Computed values

We ran rev-vdW-DF2 on Rh(CH2CHCHCH) adsorbed on Rh(111) and found that its shortest Rh_ads–Rh_surf distance is 2.47 Å, its closest C(ads)–Rh(surf) contact is 2.08 Å, its r(Rh–C) within the adsorbate is 1.97 Å and its longest carbon-carbon bond length in the adsorbate is 1.47 Å.

When a free pair of neutral helium and hafnium atoms (spin treatment: unrestricted, state: lowest found) is calculated with scalar-relativistic r²SCAN, the twice the total spin projection (2S_z) at 0.1 Å is 6, the twice the total spin projection (2S_z) at 0.125 Å is 6, the twice the total spin projection (2S_z) at 0.15 Å is 6, the twice the total spin projection (2S_z) at 0.2 Å is 6, the twice the total spin projection (2S_z) at 0.25 Å is 4 and the twice the total spin projection (2S_z) at 0.3 Å is 4.

When a-Pt2Al3 (melt-quench model) is calculated with PBEsol (remark: a learned potential made the glass), the N(EF) is 0.30 states/(eV atom) and the energy above the P-3m1 crystal is 0.207 eV/atom.

When the reaction Si(nBu)(OH)3 → Si(nBu)(OH)2* + OH* (Si(nBu)(OH)3 = butyltrihydroxysilane) on clean W(110) (1.13 nm² supercell) is calculated with RPBE//r²SCAN+rVV10 (remark: r2SCAN+rVV10 missed its lab check on barriers), the energy of the transition state with respect to the separated reactants is 0.15 eV.

We ran rev-vdW-DF2//r²SCAN+rVV10 on the etch step (*Ge)2(*GeH)GeH + HCl(g) → (*Ge)2GeHCl + *GeH2 (HCl breaking the Ge-Ge dimer bond) on Ge(100)-(2×1), with one H on each dimer atom (1.28 nm² cell) (remark: not checked against measurements) and found that its energy of adsorption before reaction (negative = favourable) is -0.15 eV and its reaction energy from separated reactants to product is -0.52 eV.

When C_i in 2H-MoSe2 in P63/mmc, no. 194 (optimal growth conditions for doping, C at 0 eV on a chemical-potential scale where the pure element is 0) is calculated with r²SCAN+rVV10 with HSE06 band edges (remark: a lower state may be missing; not checked against measurements), the formation energy in the +2 charge state with the Fermi level at the valence band maximum is 3.94 eV, the formation energy in the +1 charge state with the Fermi level at the valence band maximum is 3.79 eV, the formation energy in the 0 charge state with the Fermi level at the valence band maximum is 3.58 eV, the formation energy in the -1 charge state with the Fermi level at the valence band maximum is 4.35 eV and the midgap formation energy is 3.58 eV.

We ran HSE06-D3(BJ)//r²SCAN+rVV10 on the etch step (*O)3Si(OH) + HF(g) + HF(g) → (*O)3SiF + HF(g) + H2O(g) (HF replacing OH, with a second HF as the proton's relay) on α-quartz SiO2(10-10) with 7.6 vicinal silanols per nm² (1.31 nm² surface cell) and found that its computed electronic band gap of the thin slab prior to the step, with surface states included is 7.54 eV, its energy of the highest occupied state of the initial slab, referenced to vacuum is -9.41 eV, its lowest unoccupied level of the slab relative to the vacuum level before reaction is -1.87 eV, its computed Eg (thin slab with surface states, after the step, any gaseous product desorbed) is 7.42 eV, its slab HOMO energy vs. vacuum after reaction, with any gas-phase product removed is -9.28 eV and its lowest unoccupied orbital energy ε_LUMO of the slab relative to E_vac (post-step, any volatile product removed) is -1.86 eV.

When the Σ3 (112)[1-10] symmetric tilt grain boundary in rock-salt TiN is calculated with PBEsol (remark: not checked against measurements), the grain boundary energy per unit area is 2.460 J/m².

When a free pair of neutral boron and cobalt atoms (lowest state found, head-on (180° c.m. scattering), c.m. energies) is calculated with scalar-relativistic r²SCAN (remark: not checked against measurements), the r_min at 300 eV is 0.497 Å, the r_min at 1000 eV is 0.3148 Å and the r_min at 3000 eV is 0.1939 Å.

We ran scalar-relativistic MP2 on a free pair of neutral phosphorus and zinc atoms (lowest potential curve found, separated-atom asymptote set to zero) (remark: not checked against measurements) and found that its interaction energy at a separation of 1.8 Å is 1.603 eV, its interaction energy at a separation of 2 Å is 0.360 eV and its interaction energy at a separation of 2.2 Å is 0.051 eV.

When a C atom (bonded to 3 H and C; one of 3 alike) of intact adsorbed tBuOH on Ru(0001), with a quarter layer of O in hcp hollows (2×2) (coverage 0.99 per nm²) is calculated with r²SCAN ΔSCF on r²SCAN+rVV10 geometries (remark: its lab check passed, but had no case like this; the hole is probably overscreened in this small cell), the binding energy of the C 1s photoemission line (zero at the Fermi level, calibrated using one measured line) is 284.81 eV.

When Zn on Pb's site in Pb2ZrTiO6 in R3m (on the 3a site with 9 O neighbours at a mean 2.77 Å) is calculated with HSE06 (remark: this charge state isn't settled), the shortest Zn–O bond length, q = +2 is 1.99 Å, the displacement of Zn from the lattice site in charge state +2 is 0.69 Å, the shortest Zn–O bond length, q = 0 is 2.01 Å, the displacement of Zn from the lattice site in charge state 0 is 1.24 Å, the shortest Zn–O bond length, q = -2 is 2.84 Å and the displacement of Zn from the lattice site in charge state -2 is 0.28 Å.

When the reaction Si-N + NH3 → Si-NH2 + H-N of one molecule with one Si-N bond in a-Si2N2O (at one 1.76 Å bond picked for a low transition state, with the attacked Si bonded to 2 O and 2 N, and the leaving N to 3 Si at angles of 116° and 130° to the bond, before the molecule comes) is calculated with r²SCAN+rVV10 (remark: a learned potential made the glass), the net Bader charge of the silicon atom under attack is 3.20 e and the Bader effective charge of the departing N atom is -2.32 e.

We ran optB88-vdW//rev-vdW-DF2 on MoH2(EtCp)2 adsorbed on Mo(110) (remark: the same calculation in rev-vdW-DF2 missed its lab check) and found that its energy of adsorption (negative = exothermic) is -4.59 eV and its formation energy, ΔE_form, using solid Mo, CH4 gas and H2 gas as references is 9.35 eV.

When migration of the sodium interstitial in cubic Y2O3 (path: the lowest for long-range travel, charge +1) is calculated with PBEsol (remark: a rival form or path lies close; not checked against measurements), the minimum eigenvalue of ΔPij = Pij(saddle) − ⟨Pij(ground state)⟩, averaged over orientations, P being the elastic dipole tensor (positive for expansion) is -3.2 eV, the intermediate principal component of the activation elastic dipole, saddle point minus orientation-averaged ground state (positive if it expands the crystal) is 6.1 eV and the highest principal value of the activation elastic dipole tensor (saddle point minus orientation-averaged ground state, positive for expansion) is 7.2 eV.

When the solution-phase reaction Si(OH)2(NH2)(NHSiH3) + H3PO4 → SiH3(NH2) + Si(OH)2(NH2)(OP(O)(OH)2) with water as the solvent (in pure water, 1 M undissociated molecules, continuum solvation only) is calculated with ωB97M-V/SMD//B3LYP-D4 (remark: checked against only a few measurements), the change in Gibbs energy on reaction at 25 °C is -43.5 kJ/mol and the reaction electronic energy is -55.3 kJ/mol.

When the gas-phase reaction Be(NEtMe)2 → Be(NEtMe) + NEtMe is calculated with a collision-limit estimate on CCSD(T)//PBE0-D3(BJ) (remark: not checked against measurements), the log₁₀ of the upper-bound high-pressure-limit rate coefficient in s⁻¹ at 200 °C is -27.9, the log₁₀ of the upper-bound high-pressure-limit rate coefficient in s⁻¹ at 300 °C is -19.5 and the log₁₀ of the upper-bound high-pressure-limit rate coefficient in s⁻¹ at 400 °C is -13.6.

We ran r2SCAN on an O atom (bonded to 3 Ga; 3.03 Å from the defect) at interstitial H (charge -1; as H on metal; nearest metals Ga at 1.6 Å, Zn at 1.7 Å, In at 2.9 Å, Zn at 3.0 Å and Zn at 3.5 Å) in amorphous InGaZnO4 (remark: such values missed their lab check; a learned potential made the glass; usually not the lowest form at this charge; includes a lasting rearrangement of the glass) and found that its C_Q(¹⁷O) is 4.84 MHz and its quadrupole asymmetry parameter η is 0.31.

We ran r2SCAN on Be-substituted wurtzite ZnO (25% cation-site substitution) (stress-free, Zn36Be12O48 SQS supercell, one configuration, monodomain) (remark: not checked against measurements) and found that its stress-form piezoelectric constant (e31) is -0.56 C/m2, its stress-form piezoelectric constant (e15) is -0.41 C/m2 and its e31,f piezoelectric coefficient of a substrate-clamped film is -1.02 C/m2.

When 3C-SiC (F-43m) with As on 0.926% of the C sites (4.5×10²⁰ cm⁻³) (periodic array of neutral dopants, at the undoped r2SCAN lattice, no spin-orbit coupling) is calculated with r2SCAN (remark: not checked against measurements), the number of conduction electrons per impurity atom is 1.

We ran HSE06 ΔSCF on r²SCAN geometries on an In atom (neighbours O at 2.15, 2.18, 2.23, 2.24, 2.27 and 2.36 Å; nearest metal Ga at 3.22 Å; 2.99 Å from the defect) at interstitial H (charge +1; as a hydroxyl; nearest metals In at 2.6 Å, In at 2.7 Å, In at 2.8 Å, In at 2.9 Å and In at 3.0 Å) in amorphous In-Ga oxide (In:Ga = 3:1) (remark: not checked against measurements; a learned potential made the glass; includes a lasting rearrangement of the glass; without the cell's charged background, about 0.2 eV higher per unit of positive charge) and found that its In 3d BE shift vs. mean In BE of the defect-free film is 0.56 eV.

We ran RPBE//rev-vdW-DF2 on the reaction HMe-amd* → Me-amd* + H* on Ru/Si-terminated CsCl-type RuSi(110) (HMe-amd: N,N'-dimethylacetamidine, Me-amd: N,N'-dimethylacetamidinate) and found that its reaction barrier measured from the adsorbed reactant is 0.84 eV and its transition-state energy referenced to the vapour-phase reactant is 0.68 eV.

We ran one-shot HSE06 on r²SCAN+rVV10 orbitals and geometries on a t-ZrO2 (101) slab in vacuum (P42/nmc, 6 cation layers) (indices referred to a 3.6 × 3.6 × 5.2 Å cell, clean surfaces, 1 Sr substituting for Zr and 1 O vacancy per 45 Å² surface cell, dopants in the second cation layer from the surface) (remark: not checked against measurements; the k-mesh can miss a band edge) and found that its vacuum level on the side nearer the dopants minus the valence band edge energy is 7.03 eV, its VBM depth below the far-side vacuum level is 7.89 eV, its electron affinity (E_vac − EC), near-dopant face is 1.54 eV, its E_vac − E_CBM at the far surface is 2.39 eV and its computed band-gap energy (counting any surface states) is 5.5 eV.

We ran LDA on Sc-substituted wurtzite AlN (25% cation-site substitution) ((0001)-oriented film at +1% biaxial strain, single Al36Sc12N48 special quasirandom structure) (remark: not checked against measurements) and found that its κ⊥ (static, perpendicular to c, fixed strain) is 9.52 and its static relative permittivity εr along c at constant strain is 13.38.

We ran scalar-relativistic LDA on a free pair of neutral phosphorus and copper atoms (lowest potential curve found, separated-atom asymptote set to zero) (remark: not checked against measurements) and found that its interaction energy at a separation of 1.8 Å is -2.607 eV and its interaction energy at a separation of 2 Å is -3.217 eV.

When Mo_Hf in HfO2 in Pca21, no. 29 (each chemical potential set to the energy per atom of the pure element) is calculated with HSE06 (remark: a hybrid suits this metal reservoir poorly; not checked against measurements), the midgap formation energy is 5.70 eV, the preferred defect charge q with the electron chemical potential at mid-gap is 0.00 e, the formation energy in the +2 charge state with the Fermi level at the valence band maximum is 1.02 eV, the formation energy in the +1 charge state with the Fermi level at the valence band maximum is 3.15 eV, the formation energy in the 0 charge state with the Fermi level at the valence band maximum is 5.70 eV and the formation energy in the -1 charge state with the Fermi level at the valence band maximum is 9.64 eV.

When the aqueous half-reaction [Ru(OH)3(H2O)3] + H⁺ + e⁻ ⇌ [Ru(OH)2(H2O)4] is calculated with PBE0-D3(BJ)/SMD//B3LYP-D4 with no outer waters (remark: the same calculation in ωB97M-V/SMD missed its lab check; the method's mean absolute error on like measurements is 0.38 V), the standard potential E° vs. SHE is -0.49 V.

When substitutional Ag on Si sites at the Σ11 (113)[1-10] STGB in fluorite CoSi2 (1.07 solutes per nm² of boundary) is calculated with r2SCAN, the minimum Ag-Si internuclear distance is 2.47 Å, the minimum Ag-Co internuclear distance is 2.58 Å and the solute-induced expansion normal to the boundary (relative to the clean boundary) is 0.06 Å.

We ran HSE06 on Ta_i in baddeleyite (ZrO2) (remark: a lower state may be missing; spin-orbit coupling matters here, and is left out; less sure for a partly filled d or f shell; an unsure finite-size correction; the host's gap may be too narrow; this method missed its lab check) and found that its trap level Et − Ev (+5/+4) is 2.35 eV and its trap depth Ec − Et (+5/+4) is 2.92 eV.

When randomly placed Si atoms on Ti sites in Ti in P63/mmc (12.0 per 100 lattice sites) is calculated with PBEsol, the d_min(Si–Si) is 2.55 Å, the minimum interatomic distance r_min for Si-Ti pairs is 2.58 Å and the d_min(Ti–Ti) is 2.61 Å.

We ran r²SCAN with HSE06 band edges on Er on C's site in 4H-SiC in P63mc (on the 2a site with 4 Si neighbours at a mean 1.89 Å, with chemical potentials relative to the elements of 0 eV for Er and 0 eV for C) (remark: not converged with the cell's size; an unsure finite-size correction; the guest's 4f shell is frozen; not checked against measurements) and found that its formation energy in the +4 charge state with the Fermi level at the valence band maximum is 4.07 eV and its formation energy in the +3 charge state with the Fermi level at the valence band maximum is 4.72 eV.

We ran r2SCAN on cleavage on the (001) plane of Ga2O3 in C2/m, no. 12 (isostructural with β-Ga2O3, a > c > b, 104° between a and c, split at a 0.71 Å gap between atomic planes, exposing oxygen on each side) and found that its decohesion stress at 1.05 Å opening without atomic relaxation is 25.0 GPa, its decohesion stress at 1.4 Å opening without atomic relaxation is 16.9 GPa, its decohesion stress at 1.9 Å opening without atomic relaxation is 8.87 GPa, its decohesion stress at 2.6 Å opening without atomic relaxation is 3.53 GPa and its decohesion stress at 3.6 Å opening without atomic relaxation is 0.69 GPa.